Computed values

Sigma 5 (310)[001] symmetric tilt GB in fcc copper, 40-site bicrystal, 3.6 Å wide at its narrowest, GBs every 12 Å, 520 eV basis cutoff, strained along the GB normal at 0 K with lateral lattice constants fixed, ε = 0 at the pristine bicrystal length, positive = tensile; RPBE; axial stress at an applied strain of 0% 0.7 GPa; axial stress at an applied strain of 3% 4.5 GPa; axial stress at an applied strain of 6% 7.6 GPa; axial stress at an applied strain of 9% 9.6 GPa; axial stress at an applied strain of 12% 11.5 GPa; axial stress at an applied strain of 15% 12.8 GPa